First-principles data

monoclinic MgZr4N [No. 15] by r2SCAN meta-GGA => density 5.59 g/cm³, energy above competing phases 47 meV/atom, cohesive energy 5.52 eV/atom, states at Fermi level 0.51 per eV per atom
n = 3 Ruddlesden–Popper Sr4Ti3O10 by r2SCAN meta-GGA => density 5.06 g/cm³, energy above competing phases -1 meV/atom, cohesive energy 6.33 eV/atom
cubic ErHf3N4 [No. 221] by r2SCAN meta-GGA => density 13.06 g/cm³, energy above competing phases 65 meV/atom, states at Fermi level 0.25 per eV per atom
ZrW2O8 [P-3m1] by r²SCAN+rVV10 => density 5.86 g/cm³, energy above competing phases 82 meV/atom, cohesive energy 6.79 eV/atom; vs experiment: ZrW2O8 (cubic, ordered, P213): density = 5.0345 g/cm³ (0.3 K)
tetragonal W4Mo5 [No. 139] by r2SCAN meta-GGA => density 14.24 g/cm³, energy above competing phases 9 meV/atom, cohesive energy 6.67 eV/atom, states at Fermi level 0.44 per eV per atom
Pu11Ru4Sn9 [Cmmm] by r2SCAN meta-GGA => density 11.80 g/cm³, energy above competing phases 0 meV/atom, cohesive energy 4.28 eV/atom, states at Fermi level 1.23 per eV per atom
BiScS3 [Pnma] by r²SCAN+rVV10 => density 5.01 g/cm³, energy above competing phases 8 meV/atom, cohesive energy 4.51 eV/atom
orthorhombic Zr5Ge2Sb2 [No. 64] by r2SCAN meta-GGA => density 7.29 g/cm³, energy above competing phases 3 meV/atom, cohesive energy 5.49 eV/atom, states at Fermi level 0.39 per eV per atom
Sc6Mg2N [Fm-3m] by r2SCAN meta-GGA => density 2.90 g/cm³, energy above competing phases 33 meV/atom, cohesive energy 4.07 eV/atom, states at Fermi level 0.67 per eV per atom
tetragonal Cu4ZrS4 [No. 121] by r2SCAN meta-GGA => density 4.72 g/cm³, energy above competing phases 121 meV/atom, cohesive energy 4.32 eV/atom
SrGeTeO6 [P312] by r2SCAN meta-GGA => density 5.25 g/cm³, energy above competing phases -62 meV/atom, cohesive energy 4.74 eV/atom
orthorhombic Rb2LiPO4 [No. 36] by r²SCAN+rVV10 => density 3.73 g/cm³, energy above competing phases -23 meV/atom, cohesive energy 4.78 eV/atom
orthorhombic TiFeSi [No. 62] by r2SCAN meta-GGA => density 5.45 g/cm³, energy above competing phases -33 meV/atom, cohesive energy 5.32 eV/atom, states at Fermi level 0.25 per eV per atom; vs experiment: TiFeSi (ordered Fe2P-type superstructure, orthorhombic, Ima2): density = 5.51 g/cm³ (X-ray density)
hexagonal Sc6NiSb2 [No. 189] by r2SCAN meta-GGA => density 4.80 g/cm³, cohesive energy 4.47 eV/atom, states at Fermi level 0.657 per eV per atom
orthorhombic MgHf3N4 [No. 65] by r2SCAN meta-GGA => density 11.29 g/cm³, energy above competing phases 32 meV/atom, cohesive energy 6.79 eV/atom, states at Fermi level 0.20 per eV per atom
monoclinic Cd11Pt(CN2)12 [No. 12] by B3LYP => density 4.84 g/cm³, energy above competing phases 187 meV/atom